DFT results

Compound  Space group  Functional  Interband ε2 (3 eV)  Interband ε2 (5 eV)
La2PdAuZn4  Amm2  r²SCAN  12  6.3